r2SCAN predicts that Mg3SbN in P6_3/mmc, #194 has a bulk modulus K of 75 GPa.
r2SCAN gives KAgFe2S4 in Pc, #7 a bulk modulus K of 46 GPa.
r2SCAN gives Co6RhPd in Fm-3m, #225 a bulk modulus K of 202 GPa.
r²SCAN+rVV10 gives Fr2SbH in Pnma a bulk modulus K of 9 GPa.